DFT results

crystal	symmetry	system	method	remark	result
InAl<sub>3</sub>P<sub>4</sub> (indium aluminum phosphide)	P-43m	Li incorporated on the Al sublattice (LiAl), chemically ordered alloy	DD-RSH-CAM	-	emission width at 300 K (electron capture at charge -1) 0.32 eV
MgZnSe2	P-4m2	Bi on Zn's site, an ordered alloy	DD-RSH-CAM	-	emission width at 300 K (hole capture at charge 0) 0.50 eV
InAl<sub>3</sub>As<sub>4</sub> (indium aluminum arsenide)	P-43m	Cu incorporated on the In sublattice (CuIn), chemically ordered alloy	DFT-HSE06	this method missed its lab check on levels	emission width at 300 K (electron capture at charge -1) 0.24 eV
Zn<sub>4</sub>SeS<sub>3</sub>	P-43m	Fe interstitial defect (Fe<sub>i</sub>), chemically ordered alloy	DD-RSH-CAM	a lower state may be missing; this method missed its lab check on levels	emission width at 300 K (hole capture at charge +1) 0.40 eV